Calculated properties

thermal ALD of Ni on Ni(111) from Ni(CO)4, then chd, doses: 10 Pa for 2 s then 100 Pa for 10 s, with 5 s purges, chd: 1,3-cyclohexadiene
functional: a mean-field microkinetic model on r2SCAN+rVV10//rev-vdW-DF2 (worse than guessing on published processes)
remark: this model missed its lab check; the model has no sink for the precursor's carbon, so any that stays limits growth; unlimited, CVD-like growth from an endless supply of gas, with solid C favoured
net Ni GPC at 100 °C: 1.2 atoms/nm²
net Ni GPC at 200 °C: 620 atoms/nm²
net Ni GPC at 300 °C: 30000 atoms/nm²
net Ni GPC at 400 °C: 150000 atoms/nm²